Simulation summary

## Cr$_2$Cu$_2$Ca$_2$TeS$_5$ [Pm]
r2SCAN meta-GGA results
remark: doubtful
mean electron effective mass: 0.82 m_e